Computed values

Zr4C2SbS in P-6m2; r²SCAN; density of states within about 0.2 eV of the Fermi level: 0.351 states/eV per atom
(11-20)-oriented CoAu3Al6 surface in P3m1, 4.2 Å thick film; BEEF-vdW; density of states within about 0.2 eV of the Fermi level: 0.518 states/eV per atom